Crystal  System  Method  Remark  ¹⁷O quadrupolar coupling constant C_Q [MHz]
non-crystalline InGaZnO$_4$ formed by cooling at 3 kelvin per picosecond  O atom (bonded to 2 In, 1 Ga and 1 Zn; 3.86 Å from the defect) at an O vacancy (charge 0; the missing O was bonded to 3 In and 1 Zn; nearest metals Zn at 1.7 Å, In at 1.8 Å, In at 2.6 Å, In at 3.1 Å and In at 3.3 Å)  LAK on r²SCAN geometries  such values missed their lab check; a learned potential made the glass  4.15